DFT results

non-crystalline La2Si2O7, reaction Si-O + H2S → Si-SH + H-O of one molecule with one Si-O bond, for one 1.61 Å Si–O bond chosen for a low-energy transition state, attacked Si bonded to 4 O, leaving O bonded to 1 Si and 2 La at 99° and 109° to that bond by PBE0-D3(BJ) on r2SCAN+rVV10 geometries (remark: barely checked against measurements; a learned potential made the glass; other bonds change too; probably about 0.2 eV too low, to judge by coupled cluster on molecules; the search is unsure in glasses with a metal; the attacked bond doesn't fully break) => transition-state energy (relative to the free gas and the empty glass) 1.43 eV
amorphous Si40C44H60 (SiC:H, [H] = 42 at.%), reaction Si-CH3 + CH3OH → Si-OCH3 + CH4 of one molecule with one Si-CH3 bond, attack at Si in 4-fold C coordination, breaking a typical 1.89 Å bond to C, which has 3 H and 1 Si nearest neighbors and bond angles of 111°, 111° and 112° with that bond by rev-vdW-DF2 on r2SCAN+rVV10 geometries (remark: barely checked against measurements; the glass is a bond-switching model; probably about 0.2 eV too low, to judge by coupled cluster on molecules) => transition-state energy (relative to the free gas and the empty glass) 2.63 eV, activation barrier (from the molecule's lowest state beside the bond) 2.02 eV
Ge(111) with one H on each top Ge atom, etch step (*Ge)SiI3 + I(g) → *Ge• + SiI4(g) (I• breaking the last Si-Ge back bond, from the Si side), lateral cell area of 1.25 nm² by rev-vdW-DF2//r2SCAN+rVV10 (remark: r2SCAN+rVV10 missed its lab check on barriers; a barrierless path may exist; semilocal DFT tends to lower or remove radicals' barriers; without the halogen atom's spin-orbit coupling) => transition-state energy (relative to the separated reactants) -0.09 eV
hydrogen-free silicon oxycarbide glass with 9 atomic percent carbon (simulated as Si42C10O64), reaction Si-C + CH3OH → Si-OCH3 + H-C of one molecule with one Si-C bond, r(Si–C) = 1.97 Å, one bond chosen for a low product energy, attacked SiO_3C_1, leaving CSi_4, angles to the bond 100°, 110°, 111° by r2SCAN+rVV10 (remark: barely checked against measurements; the glass is a bond-switching model; other bonds change too; probably about 0.2 eV too low, to judge by coupled cluster on molecules; the highest of 3 saddles; the H passes by way of another atom; a higher saddle may lie on the way) => transition-state energy (relative to the free gas and the empty glass) 0.97 eV, activation barrier (from the molecule's lowest state beside the bond) 1.59 eV
a-SiO2 (1 OH per 6 Si, Si36O75H6 supercell), reaction Si-OH + H2S → Si-SH + H2O of one molecule with one Si-OH bond, at a representative 1.61 Å Si–O bond, with the attacked Si coordinated by 4 O, and the leaving O by 1 H and 1 Si at 120° to that bond by r2SCAN on r2SCAN+rVV10 geometries (remark: barely checked against measurements; the glass is a bond-switching model; probably about 0.2 eV too low, to judge by coupled cluster on molecules) => transition-state energy (relative to the free gas and the empty glass) 1.86 eV, activation barrier (from the molecule's lowest state beside the bond) 2.04 eV
(0001)-oriented β-Si3N4 covered by NH2 and NH species at respective areal densities of 6.0 and 6.0 per nm², etch step (*N)2(*NH)SiBr + HF(g) + H2O(g) → (*N)2(*NH)SiF + HBr(g) + H2O(g) (HF replacing Br, with H2O as the proton's relay), periodic slab with a lateral area of 1.50 nm² by HSE06-D3(BJ)//r2SCAN+rVV10 with a ωB97M-V cluster correction (remark: r2SCAN+rVV10 missed its lab check on barriers; a higher saddle may lie on the way; the saddle covers only part of the step) => transition-state energy (relative to the separated reactants) 0.54 eV
Si(111) with one F on each top Si atom, etch step (*Si)3SiF + NF3(g) → (*Si)2SiF2 + *Si(NF2) (NF3 breaking the Si-Si back bond), lateral cell area of 1.15 nm² by r2SCAN+rVV10 (remark: this method missed its lab check on barriers; a lower path may exist; a structure isn't fully relaxed; the path was followed in a higher electronic state; the saddle covers only part of the step) => transition-state energy (relative to the separated reactants) 0.43 eV
amorphous sp² network of BN, reaction B-N + H2S → B-SH + H-N of one molecule with one B-N bond, one representative bond, d(B–N) = 1.46 Å, forming ∠B–N–B = 121° and 129°, attacked B bound to 3 N, leaving N to 3 B by r2SCAN+rVV10 (remark: barely checked against measurements; the glass is a bond-switching model; probably about 0.2 eV too low, to judge by coupled cluster on molecules) => transition-state energy (relative to the free gas and the empty glass) 1.31 eV, activation barrier (from the molecule's lowest state beside the bond) 1.84 eV
silicon-rich hydrogenated amorphous silicon nitride (SiN:H) with 13% H (modelled as Si52N56H16), reaction Si-H + HBr → Si-Br + H2 of one molecule with one Si-H bond, at one 1.48 Å bond picked for a low transition state, with the attacked Si bonded to 1 H and 3 N, and the leaving H to 1 Si by PBE0-D3(BJ) on r2SCAN+rVV10 geometries (remark: barely checked against measurements; the glass is a bond-switching model; probably about 0.2 eV too low, to judge by coupled cluster on molecules) => transition-state energy (relative to the free gas and the empty glass) 0.51 eV, activation barrier (from the molecule's lowest state beside the bond) 1.02 eV
non-crystalline As2Se3, reaction As-As + HF → As-F + H-As of one molecule with one As-As bond, single As–As bond (2.57 Å) chosen for a low TS energy, attacked As with 2 Se and 1 As neighbours, leaving As with 2 Se and 1 As neighbours at angles of 93° and 104° to the bond by rev-vdW-DF2 on r2SCAN+rVV10 geometries (remark: barely checked against measurements; a learned potential made the glass; other bonds change too; probably about 0.2 eV too low, to judge by coupled cluster on molecules; the highest of 2 saddles) => transition-state energy (relative to the free gas and the empty glass) 0.64 eV, activation barrier (from the molecule's lowest state beside the bond) 0.95 eV
borophosphosilicate glass (Si28B6P4O75, B:P:Si = 3:2:14), reaction B-O + CH3OH → B-OCH3 + H-O of one molecule with one B-O bond, one representative bond, r = 1.36 Å, attacked atom B (neighbors O ×3), leaving atom O (neighbors B ×1, Si ×1, bond angle 124°) by PBE0-D3(BJ) on r2SCAN+rVV10 geometries (remark: barely checked against measurements; the glass is a bond-switching model; probably about 0.2 eV too low, to judge by coupled cluster on molecules) => transition-state energy (relative to the free gas and the empty glass) 1.41 eV, activation barrier (from the molecule's lowest state beside the bond) 2.01 eV
non-crystalline Ta3N5, reaction Ta-N + HBr → Ta-Br + H-N of one molecule with one Ta-N bond, one typical reaction site, bond length 2.12 Å, first shell of the attacked Ta: 6 N, of the leaving N: 4 Ta at 88°, 99° and 171° to the bond by r2SCAN on r2SCAN+rVV10 geometries (remark: barely checked against measurements; a learned potential made the glass; other bonds change too; probably about 0.2 eV too low, to judge by coupled cluster on molecules; the search is unsure in glasses with a metal; leaves out any barrier to the bond's final parting) => transition-state energy (relative to the free gas and the empty glass) 4.62 eV, activation barrier (from the molecule's lowest state beside the bond) 0.27 eV
clean β2(2×4)-reconstructed InAs(001), reaction H2O(g) → OH* + H* (dissociative adsorption) at the two atoms of one dimer (bare As and bare As), topmost dimer, cell area 2.96 nm² by HSE06-D3(BJ)//r2SCAN+rVV10 (remark: r2SCAN+rVV10 missed its lab check on barriers; a higher saddle may lie on the way) => transition-state energy (relative to the separated reactants) 2.08 eV, reverse barrier 0.72 eV
3C-SiC(001)-2×1, otherwise covered with H, reaction H(g) + CH3* → CH4(g) (abstraction by a radical) at a surface Si atom, H* on an Si next to the site, 1.52 nm² cell by r2SCAN+rVV10 (remark: this method missed its lab check on barriers; a higher saddle may lie on the way) => transition-state energy (relative to the separated reactants) 0.66 eV, reverse barrier (from the adsorbed products) 2.03 eV
non-crystalline TeO2, reaction Te-O + NH3 → Te-NH2 + H-O of one molecule with one Te-O bond, for one representative 1.99 Å Te–O bond, attacked Te coordinated by 4 O, leaving O by 2 Te, Te–O–Te angle 126° by rev-vdW-DF2 on r2SCAN+rVV10 geometries (remark: barely checked against measurements; a learned potential made the glass; probably about 0.2 eV too low, to judge by coupled cluster on molecules; a higher saddle may lie on the way) => transition-state energy (relative to the free gas and the empty glass) 1.17 eV, activation barrier (from the molecule's lowest state beside the bond) 1.44 eV
non-crystalline ZrO2, reaction Zr-O + HBr → Zr-Br + H-O of one molecule with one Zr-O bond, one representative bond, d(Zr–O) = 2.18 Å, forming ∠Zr–O–Zr = 102° and 103°, attacked Zr bound to 7 O, leaving O to 3 Zr by r2SCAN+rVV10 (remark: barely checked against measurements; a learned potential made the glass; other bonds change too; probably about 0.2 eV too low, to judge by coupled cluster on molecules; the search is unsure in glasses with a metal; the attacked bond doesn't fully break) => transition-state energy (relative to the free gas and the empty glass) 4.23 eV, activation barrier (from the molecule's lowest state beside the bond) 0.16 eV